DFT results

Within GGA-PBEsol, zincblende ZnO with 12.5% In and 6.25% charge-compensating vacancies on the cation sublattice (stress-free, one quasi-random Zn39In6O48 cell) (remark: not checked against measurements) is found to have a total energy difference with respect to the wurtzite phase of 23.3 meV per formula unit.

Within GGA-PBEsol, GaN, layered hexagonal, buckling suppressed by constraint, cation-site dopants Li (8.33%) and P (8.33%) (stress-free, one quasi-random Ga40Li4P4N48 cell) (remark: not checked against measurements) is found to have a total energy difference with respect to the wurtzite phase of 335.9 meV per formula unit.

Within r2SCAN meta-GGA, rs-GaN with 12.5 cation% Mg and 12.5 cation% Ge (stress-free, one quasi-random Ga36Mg6Ge6N48 cell) (remark: the same calculation in r2SCAN+rVV10 missed its lab check) is found to have a total energy difference with respect to the wurtzite phase of 755.4 meV per formula unit.

Within r2SCAN meta-GGA, rs-AlN with 12.5 cation% Li and 12.5 cation% Ta (stress-free, one quasi-random Al36Li6Ta6N48 cell) (remark: the same calculation in r2SCAN+rVV10 missed its lab check) is found to have a total energy difference with respect to the wurtzite phase of 46.3 meV per formula unit.

layered hexagonal (held flat) AlN with Zn on 25% of the cation sites and Sn on 25% of the cation sites (stress-free, one quasi-random Al24Zn12Sn12N48 cell) was studied in GGA-PBEsol (remark: not checked against measurements), where its total energy difference with respect to the wurtzite phase equals 271.6 meV per formula unit.

Al0.67Sc0.33N, layered hexagonal, buckling suppressed by constraint, cation-site dopants Ca (4.17%) and Hf (4.17%) (stress-free, one quasi-random Al28Sc16Hf2Ca2N48 cell) was studied in r2SCAN meta-GGA (remark: not checked against measurements), where its total energy difference with respect to the wurtzite phase equals 67.3 meV per formula unit.

ZnO with 8.33% cation-site Al doping compensated by 4.17% cation-site vacancies in the layered-hexagonal (h-BN-type) phase, layers held planar (stress-free, one quasi-random Zn42Al4O48 cell) was studied in r2SCAN+rVV10 (remark: not checked against measurements), where its total energy difference with respect to the wurtzite phase equals 82.2 meV per formula unit.

ZnO, layered hexagonal, buckling suppressed by constraint, cation-site dopants Li (25%) and Ga (25%) (stress-free, one quasi-random Zn24Li12Ga12O48 cell) was studied in HSE06 on r2SCAN+rVV10 geometries (remark: not checked against measurements), where its total energy difference with respect to the wurtzite phase equals 86.9 meV per formula unit.

Within DFT-LDA, AlN, layered hexagonal, buckling suppressed by constraint, cation-site dopants Sr (8.33%) and Ti (8.33%) (stress-free, one quasi-random Al40Sr4Ti4N48 cell) (remark: not checked against measurements) is found to have a total energy difference with respect to the wurtzite phase of 214.1 meV per formula unit.

rock salt Al0.67Sc0.33N with Zn on 8.33% of the cation sites and Hf on 8.33% of the cation sites (stress-free, one quasi-random Al24Sc16Hf4Zn4N48 cell) was studied in DFT-LDA (remark: the same calculation in r2SCAN+rVV10 missed its lab check), where its total energy difference with respect to the wurtzite phase equals -29.2 meV per formula unit.

Within HSE06 on r2SCAN+rVV10 geometries, layered hexagonal (held flat) ZnO with Al on 12.5% of the cation sites and compensating vacancies on 6.25% of the cation sites (stress-free, one quasi-random Zn39Al6O48 cell) (remark: not checked against measurements) is found to have a total energy difference with respect to the wurtzite phase of 77.6 meV per formula unit.

zinc-blende-type GaN alloyed with Li and Si at cation fractions of 4.17% and 8.33%, respectively (stress-free, one quasi-random Ga42Si4Li2N48 cell) was studied in r2SCAN+rVV10 (remark: not checked against measurements), where its total energy difference with respect to the wurtzite phase equals 41.5 meV per formula unit.

zinc-blende-type GaN alloyed with Be and Ge at cation fractions of 8.33% and 8.33%, respectively (stress-free, one quasi-random Ga40Be4Ge4N48 cell) was studied in GGA-PBEsol (remark: not checked against measurements), where its total energy difference with respect to the wurtzite phase equals -7.1 meV per formula unit.

layered hexagonal (held flat) AlN with Be on 25% of the cation sites and Hf on 25% of the cation sites (stress-free, one quasi-random Al24Be12Hf12N48 cell) was studied in r2SCAN meta-GGA (remark: not checked against measurements), where its total energy difference with respect to the wurtzite phase equals 153.5 meV per formula unit.

Within r2SCAN meta-GGA, rs-Al0.75Sc0.25N with 8.33 cation% Zn and 8.33 cation% Ti (stress-free, one quasi-random Al28Sc12Ti4Zn4N48 cell) (remark: the same calculation in r2SCAN+rVV10 missed its lab check) is found to have a total energy difference with respect to the wurtzite phase of 154.3 meV per formula unit.

GaN, layered hexagonal, buckling suppressed by constraint, cation-site dopants Ca (8.33%) and Sn (8.33%) (stress-free, one quasi-random Ga40Ca4Sn4N48 cell) was studied in r2SCAN+rVV10 (remark: not checked against measurements), where its total energy difference with respect to the wurtzite phase equals 388.9 meV per formula unit.

zinc blende ZnS with Mg on 25% of the cation sites (stress-free, one quasi-random Zn36Mg12S48 cell) was studied in HSE06 on r2SCAN+rVV10 geometries (remark: not checked against measurements), where its total energy difference with respect to the wurtzite phase equals 2.3 meV per formula unit.

Within r2SCAN+rVV10, zinc-blende-type AlN alloyed with In and Gd at cation fractions of 8.33% and 8.33%, respectively (stress-free, one quasi-random Al40In4Gd4N48 cell) (remark: not checked against measurements) is found to have a total energy difference with respect to the wurtzite phase of 49.6 meV per formula unit.

Within DFT-LDA, rs-AlN with 8.33 cation% Zn and 8.33 cation% Sn (stress-free, one quasi-random Al40Zn4Sn4N48 cell) (remark: the same calculation in r2SCAN+rVV10 missed its lab check) is found to have a total energy difference with respect to the wurtzite phase of 296.7 meV per formula unit.

Within r2SCAN meta-GGA, ZnO with 2.08% cation-site Si doping compensated by 2.08% cation-site vacancies in the layered-hexagonal (h-BN-type) phase, layers held planar (stress-free, one quasi-random Zn46SiO48 cell) (remark: not checked against measurements) is found to have a total energy difference with respect to the wurtzite phase of 110.6 meV per formula unit.

GaN, layered hexagonal, buckling suppressed by constraint, cation-site dopants Be (8.33%) and Sn (8.33%) (stress-free, one quasi-random Ga40Be4Sn4N48 cell) was studied in r2SCAN meta-GGA (remark: not checked against measurements), where its total energy difference with respect to the wurtzite phase equals 429.0 meV per formula unit.

rs-AlN with 37.5 cation% Mg and 12.5 cation% W (stress-free, one quasi-random Al24Mg18W6N48 cell) was studied in GGA-PBEsol (remark: the same calculation in r2SCAN+rVV10 missed its lab check), where its total energy difference with respect to the wurtzite phase equals -84.9 meV per formula unit.

Within HSE06 on r2SCAN+rVV10 geometries, rock salt AlN with Mg on 8.33% of the cation sites and Ge on 8.33% of the cation sites (stress-free, one quasi-random Al40Mg4Ge4N48 cell) (remark: the same calculation in r2SCAN+rVV10 missed its lab check) is found to have a total energy difference with respect to the wurtzite phase of 308.3 meV per formula unit.

Within GGA-PBEsol, Al0.75Sc0.25N, layered hexagonal, buckling suppressed by constraint, cation-site dopants Zn (8.33%) and Zr (8.33%) (stress-free, one quasi-random Al28Sc12Zr4Zn4N48 cell) (remark: not checked against measurements) is found to have a total energy difference with respect to the wurtzite phase of 47.0 meV per formula unit.